First-principles data

compound, symmetry, theory, remark, result
Ba2Ca6Mg, C2/m, r2SCAN, -, "electrons per atom (filled shells, Ba 5p) 6.0; band centre from the Fermi level (filled shells, Ba 5p) -14.31 eV"
K2Pb3Br8, C2/m, r2SCAN+rVV10, -, mean Bader charge (K) 0.86 e; mean Bader charge (Pb) 1.20 e; mean Bader charge (Br) -0.66 e
YHf2Pd9, P4/mmm, r2SCAN, -, bulk modulus 172 GPa
Ho4Te3S4, C2/m, r2SCAN+rVV10, 4f levels left out, energy above hull 0.0 meV/atom; density 6.58 g/cm³; formation energy with spin-orbit coupling -1.981 eV/atom
Pt2CuGe, Fmmm, r2SCAN, -, reflectance (450 nm) 53 %; reflectance (550 nm) 52 %; reflectance (633 nm) 54 %; reflectance (650 nm) 55 %
AcNiF6, C2/m, r2SCAN+U, -, mean Bader charge (Ni) 1.75 e; mean Bader charge (Ac) 2.55 e; mean Bader charge (F) -0.72 e
SrV4O9, P4/n, r2SCAN+U, -, Curie Weiss temperature -3.2 K
CuPtS2, Pmna, r2SCAN, -, shear modulus 23.2 GPa; Young's modulus 64.7 GPa; Poisson ratio 0.40; density 7.33 g/cm³; hydrostatic bulk modulus 98.6 GPa; universal anisotropy index 4.4